DFT results

Crystal	Case	Theory	Remark	Maximum restoring force on ZnCl [eV/Å]	ZnCl height relative to its initial position at maximum force [Å]	Angle between the ZnCl velocity and the surface normal at the moment of escape [degrees]	Lateral center-of-mass kinetic energy of ZnCl upon detachment from the surface [eV]	Kinetic energy of the ZnCl group about its centre of mass as it comes free [eV]	Instantaneous kinetic energy of the substrate atoms as the ZnCl breaks clear [eV]
a-InGaZnO4 with OH (reconstructed), OH → Cl at 6.9 nm⁻²	recoil ejection of ZnCl from the surface, outward-normal kick to the whole ZnCl group incl. shared ligands, 3 Zn-O, 1 Zn-Cl and 2 Cl-Zn bonds to the surface, Zn 1.70 Å below the highest atom, 1.16 nm² cell, 0 K, one trajectory, 13.2 eV recoil	r2SCAN molecular dynamics	a learned potential made the glass	3.14	0.600	39	0.71	1.28	1.16